First-principles data

* (100) surface of Si0.5Ge0.5 in the 2×1 reconstruction with one Cl at each end of every dimer, etch step Cl2(g) → Cl (on the site's neighbour Ge and the site's own Ge) + Cl (on the site's own Ge), with the surface's Ge-Ge parted (the first reaction of Cl2 near the Ge-Si back bond of (*Ge)(*Si)GeCl2; once the site has reacted with 1 Cl2), at a site with one Ge that starts bonded to Cl at 2.18, Cl at 2.27, Si at 2.44 and Ge at 2.52 Å, 1.22 nm² cell: transition-state theory on HSE06-D3(BJ)//r2SCAN+rVV10 with a ωB97M-V cluster correction (remark: r2SCAN+rVV10 missed its lab check on barriers; another bond may react more easily; includes the strain of a crowded layer; one random arrangement of the alloy) log10 of the rate of crossing the barrier in s⁻¹ (from the gas at 1 Torr, per free site, 25 °C) -10.7, log10 of the rate of crossing the barrier in s⁻¹ (from the gas at 1 Torr, per free site, 250 °C) -5.1, log10 of the rate of crossing the barrier in s⁻¹ (from the gas at 1 Torr, per free site, 600 °C) -2.0, log10 of the rate constant of crossing the barrier in s⁻¹ (from the adsorbed state, 25 °C) -3.4, log10 of the rate constant of crossing the barrier in s⁻¹ (from the adsorbed state, 250 °C) 3.1
* gallium(III) arsenide [F-43m], (111) coherent twin boundary, rotational twin, in-plane biaxial tension, ε = +2%, periodic array with 36 Å spacing: HSE06 on r2SCAN geometries (remark: not checked against measurements; a shift away from the gap comes only from the repetition) calculated band gap narrowing -0.012 eV, valence band edge relative to the perfect crystal's -0.003 eV, conduction band edge relative to the perfect crystal's 0.008 eV